According to rVV10, alpha-Bi2SeO5 (Aem2) (-0.8% uniaxial strain along [001]) (remark: without LO-TO splitting) has a highest optical phonon frequency at Γ of 745 cm⁻¹.